Computed values

Compound & Space group & Method & Result \\
\hline
ordered Ba$_{0.5}$Ca$_{0.5}$Au$_{2}$Sn & R$\bar{3}$m & r2SCAN meta-GGA & number of electrons in occupied 5p states per Sn atom 3.2; barycentre of the filled part of the Sn 5p band referenced to the Fermi energy -2.95 eV \\
Na$_{2}$MgPO$_{4}$F & Pbcn & r2SCAN meta-GGA & number of electrons in occupied 3p states per P atom 1.1; DOS-weighted average of E − E$_{VBM}$ over occupied P 3p states -4.58 eV; number of electrons in occupied 2p states per O atom 5.2; DOS-weighted average of E − E$_{VBM}$ over occupied O 2p states -2.32 eV; number of electrons in occupied 2p states per F atom 5.8; DOS-weighted average of E − E$_{VBM}$ over occupied F 2p states -3.09 eV \\
Rb$_{2}$H$_{6}$TeO$_{10}$S & P2$_{1}$/c & r2SCAN meta-GGA & number of electrons in occupied 5p states per Te atom 1.4; DOS-weighted average of E − E$_{VBM}$ over occupied Te 5p states -6.09 eV; number of electrons in occupied 3p states per S atom 1.2; DOS-weighted average of E − E$_{VBM}$ over occupied S 3p states -5.54 eV; number of electrons in occupied 2p states per O atom 5.0; DOS-weighted average of E − E$_{VBM}$ over occupied O 2p states -2.67 eV \\
Sc$_{4}$Y$_{5}$ & P6$_{3}$/mcm & r2SCAN meta-GGA & number of electrons in occupied 4d states per Y atom 2.2; barycentre of the filled part of the Y 4d band referenced to the Fermi energy -0.89 eV; number of electrons in occupied 3d states per Sc atom 1.7; barycentre of the filled part of the Sc 3d band referenced to the Fermi energy -0.74 eV \\